Computed values

| compound | symmetry | case | theory | result |
|---|---|---|---|---|
| TaTiSi4 | #38 | neutral Ta on the Ti site (TaTi), 30 atoms per supercell | r²SCAN+rVV10 | density of states within about 0.4 eV of the Fermi level 0.394 states/eV per atom |
| Ag3Mg | #139 | (100) surface, slab thickness = 6.1 Å | DFT (PBE) | work function 3.8 eV |
| ZrHf3Se4Te4 | - | nanosheet | DFT (PBEsol) | calculated band gap 0.0 eV |
| GaPd2Sb | #31 | (100) surface, slab thickness = 7.5 Å | MACE-MPA-0 (machine-learned potential) | surface energy 0.9 J/m2 |